We ran HSE on NaCd2GaSeS3 (Cm, monoclinic) (remark: doubtful: it includes the strain energy of another functional's geometry) and found that its energy of mixing ΔE_mix (reference states: NaCd2GaS4 and NaCd2GaSe4, both in space group I-42m) is 2.512 meV per atom.